Simulation summary

a 5-atom Rh cluster on Si(111), with one CH3 on each top Si atom, lowest form found, unreacted with the surface | GGA-PBEsol (remark: the same calculation in r2SCAN+rVV10 missed its lab check; may include a change of the surface itself; an atom lies within the surface; the lowest form lies wholly beneath the top layer; a much lower form may have been missed; the flat form isn't level) | energy released per atom when isolated adatoms aggregate into the cluster (positive if exothermic) 0.86 eV | single-atom removal energy, referenced to an isolated adatom on the surface 1.04 eV
Sb_4 cluster on the clean RuO2(110) surface, lowest-energy structure found, unreacted with the surface | GGA-PBEsol (remark: the same calculation in r2SCAN+rVV10 missed its lab check; the slab's magnetism may be an artefact) | energy released per atom when isolated adatoms aggregate into the cluster (positive if exothermic) 0.43 eV | single-atom removal energy, referenced to an isolated adatom on the surface 0.50 eV | energy released per atom on forming the adsorbed cluster from free gas-phase atoms (positive if exothermic) 3.55 eV | fragmentation energy into adsorbed clusters of 2 and 2 atoms 0.29 eV